Simulation summary

formula	system	functional	remark	Bader charge on the reacting O in the TS [e]	Bader charge on the reacting Si in the TS [e]	Bader charge on the reacting C in the TS [e]	Bader charge on the reacting F in the TS [e]
amorphous SiO2 surface with 4.1 fluorine atoms per square nanometer	etch step (*O)2SiF2 + CHF3(g) → (*O)SiF3 + *OCHF2 (CHF3 breaking the Si-O back bond), fourfold-coordinated Si, initially 1.56/1.58 Å from its F neighbors and 1.60/1.61 Å from its O neighbors, 1.61 Å bond dissociates, 1.45 nm² simulation cell	r²SCAN+rVV10	one patch of a glass that a learned potential made; one site of one small amorphous model; the surface is metastable, as it has a lower form; charges from the smooth valence density	-1.59	3.29	1.67	-0.81